First-principles data

gas-phase dissociative electron attachment e⁻ + S(OH)(OEt) → S(OH)⁻ + OEt; ωB97M-V//ωB97X-D3(BJ) (remark: not checked against measurements; a structure keeps a stray imaginary mode); reaction threshold energy from thermochemistry at 0 K: 1.15 eV
gas-phase dissociative ionization e⁻ + AlMe(OiPr) → Al(OiPr) + CH3⁺ + 2 e⁻; r2SCAN-D4//ωB97X-D3(BJ) (remark: not checked against measurements); reaction threshold energy from thermochemistry at 0 K: 11.64 eV
gas-phase dissociative electron attachment e⁻ + AsH2(NEtMe) → AsH(NEtMe) + H⁻; r2SCAN-D4//ωB97X-D3(BJ) (remark: not checked against measurements); reaction threshold energy from thermochemistry at 0 K: 2.03 eV
gas-phase negative ion formation via e⁻ + MoOI2 → MoOI + I⁻; CCSD(T)//ωB97X-D3(BJ) (remark: not checked against measurements; some of this molecule's thresholds have a large triples correction); reaction threshold energy from thermochemistry at 0 K: 0.15 eV